First-principles data

Compound; Space group; System; Method; Remark; Result
Al; I4/mmm; (110) surface, 10.0 Å film; DFT (PBEsol); doubtful: the k-mesh, or the interpolation on it, may be too coarse; "average nearest-neighbor distance 2.848 Å; shortest interatomic distance 2.848 Å"
Ra2AuO3; -; (001)-cut slab, ~13 Å thick, indexed on the ordered crystal's axes, outermost Ra replaced by Sr; hybrid DFT (HSE06); -; D(E) averaged from about 0.2 eV below to about 0.2 eV above EF 0.058 states/eV per atom